First-principles data

Q: What does Boltzmann equation in r2SCAN+U give for GeVO4 (space group #109)?
A: The off-diagonal share of the phonon thermal conductivity at 300 K in an r2SCAN+U BTE calculation is 3.00 % and the mean relative phonon linewidth at 300 K (BTE, r2SCAN+U) is 1.50 %.

Task: estimate the Boltzmann equation in r2SCAN+U result for Ba2Cu2O5 (space group #33).
Answer: off-diagonal share of the phonon thermal conductivity at 300 K in an r2SCAN+U BTE calculation 12.72 %, maximum-to-minimum directional phonon thermal conductivity ratio at 300 K from r²SCAN+U 1.2, smallest eigenvalue of the κ_lat tensor (r2SCAN+U, T = 300 K) 2.10 W/mK, r2SCAN+U average phonon linewidth-to-frequency ratio at 300 K 2.2 % and κ_l,avg (300 K, phonon BTE, r2SCAN+U) 2.32 W/mK

Task: estimate the Boltzmann equation in r2SCAN+U result for chromium tantalate (CrTaO4) (space group #13).
Answer: off-diagonal share of the phonon thermal conductivity at 300 K in an r2SCAN+U BTE calculation 2.00 % and r2SCAN+U average phonon linewidth-to-frequency ratio at 300 K 1.1 %

Q: What does Boltzmann equation in r2SCAN+U give for Ni2FeF6 (space group P21/c)?
A: The off-diagonal share of the phonon thermal conductivity at 300 K in an r2SCAN+U BTE calculation is 6.00 % and the mean relative phonon linewidth at 300 K (BTE, r2SCAN+U) is 1.70 %.

Q: What does Boltzmann equation in r2SCAN+U give for manganese aluminum oxide (MnAl2O4) (space group #91)?
A: The off-diagonal share of the phonon thermal conductivity at 300 K in an r2SCAN+U BTE calculation is 4.35 % and the mean relative phonon linewidth at 300 K (BTE, r2SCAN+U) is 1.12 %.

Q: What does Boltzmann equation in r2SCAN+U give for Pt2TiO6 (space group Pbcn)?
A: The off-diagonal share of the phonon thermal conductivity at 300 K in an r2SCAN+U BTE calculation is 1.87 %, the ratio of maximum to minimum directional lattice thermal conductivity at 300 K from the Boltzmann transport equation with r2SCAN+U is 1.59, the smallest principal value of the lattice thermal conductivity tensor at 300 K from the Boltzmann transport equation with r²SCAN+U is 20.14 W/mK, the mean relative phonon linewidth at 300 K (BTE, r2SCAN+U) is 0.66 % and the κ_l,avg (300 K, phonon BTE, r2SCAN+U) is 26.63 W/mK.

Q: What does Boltzmann equation in r2SCAN+U give for La3Mo2O10 (space group #1)?
A: The off-diagonal share of the phonon thermal conductivity at 300 K in an r2SCAN+U BTE calculation is 16.85 % and the r2SCAN+U average phonon linewidth-to-frequency ratio at 300 K is 3.0 %.

Q: What does Boltzmann equation in r2SCAN+U give for Na3AgCu4O8 (space group #25)?
A: The off-diagonal share of the phonon thermal conductivity at 300 K in an r2SCAN+U BTE calculation is 18.00 %, the maximum-to-minimum directional phonon thermal conductivity ratio at 300 K from r²SCAN+U is 5.4, the smallest eigenvalue of the κ_lat tensor (r2SCAN+U, T = 300 K) is 1.38 W/mK, the r2SCAN+U average phonon linewidth-to-frequency ratio at 300 K is 4.2 % and the κ_l,avg (300 K, phonon BTE, r2SCAN+U) is 3.52 W/mK.

Q: What does Boltzmann equation in r2SCAN+U give for CuBe4O4F (space group #156)?
A: The off-diagonal share of the phonon thermal conductivity at 300 K in an r2SCAN+U BTE calculation is 0.32 %, the ratio of maximum to minimum directional lattice thermal conductivity at 300 K from the Boltzmann transport equation with r2SCAN+U is 4.87, the smallest principal value of the lattice thermal conductivity tensor at 300 K from the Boltzmann transport equation with r²SCAN+U is 17.07 W/mK, the mean relative phonon linewidth at 300 K (BTE, r2SCAN+U) is 0.92 %, the κ_l,avg (300 K, phonon BTE, r2SCAN+U) is 61.16 W/mK and the r2SCAN+U direction-averaged lattice thermal conductivity κ_L for 20 nm grains at 300 K is 21.9 W/mK.

Q: What does Boltzmann equation in r2SCAN+U give for NaFePtO4 (space group #26)?
A: The off-diagonal share of the phonon thermal conductivity at 300 K in an r2SCAN+U BTE calculation is 2.95 % and the r2SCAN+U average phonon linewidth-to-frequency ratio at 300 K is 1.3 %.

Q: What does Boltzmann equation in r2SCAN+U give for dicopper trioxide (Cu2O3) (space group #167)?
A: The off-diagonal share of the phonon thermal conductivity at 300 K in an r2SCAN+U BTE calculation is 0.78 % and the mean relative phonon linewidth at 300 K (BTE, r2SCAN+U) is 0.81 %.

Q: What does Boltzmann equation in r2SCAN+U give for TbBiV2W2O12 (space group #7)?
A: The off-diagonal share of the phonon thermal conductivity at 300 K in an r2SCAN+U BTE calculation is 15.28 % and the r2SCAN+U average phonon linewidth-to-frequency ratio at 300 K is 2.0 %.